Computed values

formula, space group, system, theory, O Bader charge q (ground state) [e]
4H-SiC, P6₃mc, "substitutional B impurity at the Si site neighboring interstitial O, 4H polytype, charge -1, on the Si site with 4 C at 1.89 to 1.90 Å, atom: O with 1 C at 1.42 Å and 1 B at 1.43 Å, part of the defect", r2SCAN, -1.41